TaPmBr$_{8}$ in No. 2 / r²SCAN+rVV10 / mass density 5.19 g/cm^3 / energy relative to competing phases 17 meV atom⁻¹
LiCuZnIn2Te5 in P1 / r²SCAN+rVV10 / mass density 5.47 g/cm^3 / energy relative to competing phases 15 meV atom⁻¹ / E$_{coh}$ per atom 3.05 eV/atom